DFT results

When the Ge_Si defect 0.6 Å beneath the Co/Si-terminated (100) surface of CoSi is calculated with BEEF-vdW on rescaled rev-vdW-DF2 geometries (remark: the same calculation in rev-vdW-DF2 missed its lab check on pure metals), the ΔE_seg (this site minus the equivalent site at 4.4 Å depth) is -0.48 eV. We ran r²SCAN on Ga0.75Sc0.25N in the flat-layer P6_3/mmc-type hexagonal structure (planarity imposed), 12.5% of cation sites occupied by La (stress-free, one quasi-random Ga30Sc12La6N48 cell) (remark: the same calculation in HSE06 missed its lab check) and found that its calculated band gap E_g (counting any defect levels) is 1.63 eV.